[HISS] Ga2Fe (Pmmm): V/N = 16.5 Å³/atom